Crystal & Symmetry & Functional & Result \\
\hline
Sr2MgAsP & Cmc2_1, No. 36 & r2SCAN+rVV10 & calculated band gap 1.64 eV \\
KNa4Cu3F12 & Im-3, No. 204 & r²SCAN & states at the Fermi level per eV per atom of its element (Cu 3d) 2.33; states at the Fermi level per eV per atom of its element (F 2p) 0.66 \\
LaNiIrO6 & P312, No. 149 & r2SCAN+U & field gradient Vzz (La) -11.2 ×10²¹ V/m²; field gradient's asymmetry (La) 0.02; quadrupole coupling size (La) 55.7 MHz; highest NQR line (La) 11.9 MHz; field gradient Vzz (Ni) 6.62 ×10²¹ V/m²; field gradient's asymmetry (Ni) 0.01 \\
Sr8CaMg2 & C2/m, No. 12 & r²SCAN & magnetisation 0.019 T; spin polarisation at Fermi level -8 % \\
Sc5O6 & C2/m, No. 12 & r²SCAN & bulk modulus 166 GPa \\
BaLu2F8 & C2/m, No. 12 & r²SCAN & field gradient Vzz (Ba) 3.06 ×10²¹ V/m²; field gradient's asymmetry (Ba) 0.42; quadrupole coupling size (Ba) 17.5 MHz; highest NQR line (Ba) 8.99 MHz; field gradient Vzz (Lu) 8.34 ×10²¹ V/m²; field gradient's asymmetry (Lu) 0.00 \\
Sr2ZrTaO6 & C2/m & r²SCAN & field gradient Vzz (Sr) -2.95 ×10²¹ V/m²; field gradient's asymmetry (Sr) 0.44; quadrupole coupling size (Sr) 21.8 MHz; highest NQR line (Sr) 3.57 MHz; field gradient Vzz (Zr) -1.09 ×10²¹ V/m²; field gradient's asymmetry (Zr) 0.56 \\
La2Rh4AuSb3 & P-4m2 & r²SCAN & states at the Fermi level 0.47 per eV per atom \\
Ag2MgF4 & Cmmm & r²SCAN & volume 15.8 Å³/atom \\
ordered SrPd2In1.5Ga0.5 & P-4m2, No. 115 & r²SCAN & plasma frequency 4.69 eV; rms Fermi velocity 6.47 ×10⁵ m/s; resistivity times mean free path 15.2 ×10⁻¹⁶ Ω m²; lowest plasma frequency 3.24 eV; highest plasma frequency 5.27 eV; resistivity times mean free path along best axis 12.0 ×10⁻¹⁶ Ω m² \\
Dy2O2(SO4) & C2/c, No. 15 & r²SCAN & elastic constant (C46) -1.4 GPa \\
Ca3In2Ge4 & C2/m, No. 12 & r²SCAN & elastic constant (C11) 67.2 GPa; elastic constant (C12) 47.0 GPa; elastic constant (C13) 28.9 GPa; elastic constant (C22) 108 GPa; elastic constant (C23) 19.7 GPa; elastic constant (C33) 97.1 GPa \\